InGaZnO4 (amorphous, low density, 5.24 g/cm³), O atom (bonded to 1 In and 2 Ga at 1.85 to 2.08 Å), non-defective cell, melt-quench realization 3 by HSE06 on r2SCAN geometries (remark: such values missed their lab check; a learned potential made the glass) => electric quadrupole coupling constant C_Q of the O-17 nucleus 6.34 MHz
amorphous In-Ga-Zn-O (In:Ga:Zn = 3:1:2), O atom (bonded to 3 In and 1 Zn; 3.77 Å from the defect) at interstitial H (charge -1; as H on metal; nearest metals Ga at 1.8 Å, In at 1.8 Å, Zn at 2.9 Å, In at 3.0 Å and In at 3.3 Å) by r2SCAN (remark: such values missed their lab check; a learned potential made the glass; usually not the lowest form at this charge) => electric quadrupole coupling constant C_Q of the O-17 nucleus -1.14 MHz, asymmetry parameter η of the electric field gradient tensor 0.68
amorphous In-Ga-Zn-O (In:Ga:Zn = 2:1:1), O atom (bonded to 2 In and 2 Zn at 1.97 to 2.17 Å), non-defective cell, melt-quench realization 7 by r2SCAN with semicore states (remark: such values missed their lab check; a learned potential made the glass) => electric quadrupole coupling constant C_Q of the O-17 nucleus -1.97 MHz
amorphous In-Ga-Zn-O (In:Ga:Zn = 1:3:2), O atom (bonded to 3 Ga; 3.09 Å from the defect) at an O vacancy (charge +2; the missing O was bonded to 1 In, 1 Ga and 1 Zn; nearest metals In at 2.2 Å, Ga at 2.5 Å, Zn at 2.7 Å, Zn at 3.0 Å and Ga at 3.8 Å) by LAK on r2SCAN geometries (remark: such values missed their lab check; a learned potential made the glass; includes a lasting rearrangement of the glass) => electric quadrupole coupling constant C_Q of the O-17 nucleus 5.49 MHz
amorphous In-Ga-Zn-O (In:Ga:Zn = 2:2:1), O atom (bonded to 1 In and 2 Ga at 1.86 to 2.14 Å), non-defective cell, melt-quench realization 6 by r2SCAN with semicore states (remark: such values missed their lab check; a learned potential made the glass) => electric quadrupole coupling constant C_Q of the O-17 nucleus 3.37 MHz
amorphous indium zinc oxide with an atomic In:Zn ratio of 1:1, O atom (bonded to 2 In and 2 Zn at 1.90 to 2.21 Å), non-defective cell, melt-quench realization 4 by HSE06 on r2SCAN geometries (remark: such values missed their lab check; a learned potential made the glass) => electric quadrupole coupling constant C_Q of the O-17 nucleus -0.86 MHz
amorphous In-Ga-Zn-O (In:Ga:Zn = 5:1:6), O atom (bonded to 2 In and 1 Ga; to 1 In, 1 Ga and 2 Zn without the defect; 3.30 Å from the defect) at an O vacancy (charge 0; the missing O was bonded to 1 In, 1 Ga and 2 Zn; nearest metals Ga at 1.5 Å, In at 2.0 Å, Zn at 2.1 Å, Zn at 2.8 Å and Zn at 2.9 Å) by r2SCAN (remark: such values missed their lab check; a learned potential made the glass) => electric quadrupole coupling constant C_Q of the O-17 nucleus 5.85 MHz, asymmetry parameter η of the electric field gradient tensor 0.16
amorphous In-Ga-Zn-O (In:Ga:Zn = 1:1:2), O atom (bonded to 1 Ga and 3 Zn; 2.96 Å from the defect) at interstitial H (charge +1; as a hydroxyl; nearest metals In at 2.5 Å, In at 2.6 Å, Zn at 2.7 Å, In at 2.8 Å and Zn at 2.8 Å) by HSE06 on r2SCAN geometries (remark: such values missed their lab check; a learned potential made the glass) => electric quadrupole coupling constant C_Q of the O-17 nucleus 2.15 MHz
amorphous In-Ga-Zn-O (In:Ga:Zn = 3:1:1), O atom (bonded to 2 In, 1 Ga and 1 Zn; 2.96 Å from the defect) at an O vacancy holding one H (charge -1; as H on metal; the missing O was bonded to 2 In and 1 Zn; nearest metals Ga at 1.1 Å, Zn at 1.8 Å, Zn at 2.0 Å, In at 3.3 Å and Zn at 3.4 Å) by r2SCAN (remark: such values missed their lab check; a learned potential made the glass; it may ionize in a larger cell; metals trap two of the electrons, and in HSE06 such forms are almost never as stable as charge +1) => electric quadrupole coupling constant C_Q of the O-17 nucleus -3.07 MHz, asymmetry parameter η of the electric field gradient tensor 0.50
amorphous In-Ga-Zn oxide (In:Ga:Zn = 5:1:3), O atom (bonded to 1 In, 1 Ga and 1 Zn; 4.00 Å from the defect) at interstitial H (charge +1; as a hydroxyl; nearest metals In at 2.6 Å, Zn at 2.6 Å, In at 2.6 Å, In at 2.6 Å and In at 2.7 Å) by HSE06 on r2SCAN geometries (remark: such values missed their lab check; a learned potential made the glass) => electric quadrupole coupling constant C_Q of the O-17 nucleus 5.73 MHz
amorphous In-Ga-Zn-O (In:Ga:Zn = 3:2:1), O atom (bonded to 3 In and 1 Zn at 2.07 to 2.25 Å), non-defective cell, melt-quench realization 2 by r2SCAN with semicore states (remark: such values missed their lab check; a learned potential made the glass) => electric quadrupole coupling constant C_Q of the O-17 nucleus -2.48 MHz
amorphous In-Ga-Zn-O (In:Ga:Zn = 10:1:1), O atom (bonded to 3 In; 3.46 Å from the defect) at an O vacancy (charge 0; the missing O was bonded to 4 In; nearest metals In at 1.9 Å, In at 2.1 Å, In at 2.3 Å, In at 2.3 Å and In at 3.4 Å) by r2SCAN (remark: such values missed their lab check; a learned potential made the glass) => electric quadrupole coupling constant C_Q of the O-17 nucleus 4.52 MHz, asymmetry parameter η of the electric field gradient tensor 0.18
amorphous In-Ga-Zn-O (In:Ga:Zn = 2:1:3), O atom (neighbours Ga at 1.86 Å (which has 4 O), Zn at 2.10 Å (4 O), Zn at 2.19 Å (4 O), In at 2.19 Å (5 O); 2.37 Å from the defect) at an O vacancy (charge 0; the missing O was bonded to 2 In, 1 Ga and 1 Zn; nearest metals In at 1.9 Å, In at 2.2 Å, Ga at 2.4 Å, Zn at 3.0 Å and Zn at 3.4 Å) by HSE06 on r2SCAN geometries (remark: such values missed their lab check; a learned potential made the glass; includes a lasting rearrangement of the glass) => electric quadrupole coupling constant C_Q of the O-17 nucleus -2.03 MHz, asymmetry parameter η of the electric field gradient tensor 0.69
amorphous In-Ga oxide (In:Ga = 1:1), O atom (neighbours Ga at 1.82 Å (which has 4 O), Ga at 2.05 Å (5 O), In at 2.19 Å (5 O); 2.48 Å from the defect) at an O vacancy holding one H (charge -1; as H on metal; the missing O was bonded to 1 In and 2 Ga; nearest metals In at 1.5 Å, Ga at 1.7 Å, Ga at 2.7 Å, Ga at 3.5 Å and In at 3.7 Å) by HSE06 on r2SCAN geometries (remark: such values missed their lab check; a learned potential made the glass; metals trap two of the electrons, and in HSE06 such forms are almost never as stable as charge +1) => electric quadrupole coupling constant C_Q of the O-17 nucleus 5.97 MHz, asymmetry parameter η of the electric field gradient tensor 0.09
amorphous Ga-Zn oxide (Ga:Zn = 2:1), O atom (bonded to 2 Ga and 1 Zn; 2.42 Å from the defect) at interstitial H (charge -1; as H on metal; nearest metals Ga at 1.6 Å, Ga at 1.9 Å, Ga at 2.6 Å, Zn at 2.7 Å and Zn at 3.2 Å) by r2SCAN (remark: such values missed their lab check; a learned potential made the glass; usually not the lowest form at this charge; the sign means little, as η is near 1) => electric quadrupole coupling constant C_Q of the O-17 nucleus 3.72 MHz, asymmetry parameter η of the electric field gradient tensor 0.95
amorphous In-Ga-Zn oxide (In:Ga:Zn = 2:3:1), O atom (bonded to 4 In; 3.71 Å from the defect) at interstitial H (charge +1; as a hydroxyl; nearest metals In at 2.7 Å, In at 2.8 Å, In at 2.9 Å, In at 2.9 Å and In at 3.0 Å) by HSE06 on r2SCAN geometries (remark: such values missed their lab check; a learned potential made the glass; the sign means little, as η is near 1) => electric quadrupole coupling constant C_Q of the O-17 nucleus -2.52 MHz
amorphous In-Ga oxide (In:Ga = 1:5), O atom (bonded to 3 Ga; 2.92 Å from the defect) at an O vacancy (charge +2; the missing O was bonded to 3 Ga; nearest metals Ga at 2.0 Å, Ga at 2.2 Å, Ga at 2.3 Å, Ga at 3.2 Å and Ga at 3.9 Å) by LAK on r2SCAN geometries (remark: such values missed their lab check; a learned potential made the glass) => electric quadrupole coupling constant C_Q of the O-17 nucleus 5.25 MHz
amorphous In-Ga-Zn oxide (In:Ga:Zn = 1:3:6), O atom (neighbours Ga at 1.82 Å (which has 4 O), Ga at 1.83 Å (4 O), Zn at 2.17 Å (5 O); 2.45 Å from the defect) at interstitial H (charge -1; as H on metal; nearest metals Ga at 1.6 Å, Zn at 1.9 Å, Zn at 2.6 Å, Ga at 2.7 Å and Ga at 3.1 Å) by r2SCAN (remark: such values missed their lab check; a learned potential made the glass; usually not the lowest form at this charge) => electric quadrupole coupling constant C_Q of the O-17 nucleus 5.48 MHz, asymmetry parameter η of the electric field gradient tensor 0.84
amorphous indium gallium oxide with an atomic In:Ga ratio of 2:1, O atom (bonded to 3 In at 2.08 to 2.26 Å), non-defective cell, melt-quench realization 2 by HSE06 on r2SCAN geometries (remark: such values missed their lab check; a learned potential made the glass) => electric quadrupole coupling constant C_Q of the O-17 nucleus 5.47 MHz
amorphous indium gallium oxide with an atomic In:Ga ratio of 3:1, O atom (bonded to 3 In and 1 Ga at 1.87 to 2.26 Å), non-defective cell, melt-quench realization 4 by r2SCAN with semicore states (remark: such values missed their lab check; a learned potential made the glass) => electric quadrupole coupling constant C_Q of the O-17 nucleus -2.01 MHz
amorphous In-Ga-Zn-O (In:Ga:Zn = 4:2:3), O atom (bonded to 1 In and 3 Zn; 3.05 Å from the defect) at an O vacancy holding one H (charge -1; as H on metal; the missing O was bonded to 1 In, 1 Ga and 2 Zn; nearest metals Ga at 1.7 Å, Zn at 2.1 Å, In at 2.5 Å, Zn at 2.9 Å and Zn at 3.5 Å) by r2SCAN (remark: such values missed their lab check; a learned potential made the glass; it may ionize in a larger cell; metals trap two of the electrons, and in HSE06 such forms are almost never as stable as charge +1) => electric quadrupole coupling constant C_Q of the O-17 nucleus 1.88 MHz, asymmetry parameter η of the electric field gradient tensor 0.21
amorphous gallium zinc oxide with an atomic Ga:Zn ratio of 1:2, O atom (bonded to 4 Zn; 3.33 Å from the defect) at an O vacancy holding one H (charge -1; as H on metal; the missing O was bonded to 4 Zn; nearest metals Zn at 1.6 Å, Zn at 1.8 Å, Zn at 1.9 Å, Zn at 2.1 Å and Zn at 2.9 Å) by r2SCAN (remark: such values missed their lab check; a learned potential made the glass; it may ionize in a larger cell; metals trap two of the electrons, and in HSE06 such forms are almost never as stable as charge +1) => electric quadrupole coupling constant C_Q of the O-17 nucleus 1.79 MHz, asymmetry parameter η of the electric field gradient tensor 0.20
a-Ga2O3, O atom (bonded to 3 Ga at 1.83 to 2.01 Å), non-defective cell, melt-quench realization 3 by r2SCAN (remark: such values missed their lab check; a learned potential made the glass) => electric quadrupole coupling constant C_Q of the O-17 nucleus 5.91 MHz, asymmetry parameter η of the electric field gradient tensor 0.46
amorphous indium zinc oxide with an atomic In:Zn ratio of 5:1, O atom (neighbours Zn at 2.03 Å (which has 4 O), In at 2.15 Å (5 O), In at 2.28 Å (5 O), In at 2.32 Å (5 O); 2.6 Å from the defect) at an O vacancy (charge +2; the missing O was bonded to 4 In and 1 Zn; nearest metals Zn at 2.2 Å, In at 2.5 Å, In at 2.6 Å, In at 2.7 Å and In at 2.8 Å) by r2SCAN (remark: such values missed their lab check; a learned potential made the glass) => electric quadrupole coupling constant C_Q of the O-17 nucleus 1.29 MHz, asymmetry parameter η of the electric field gradient tensor 0.71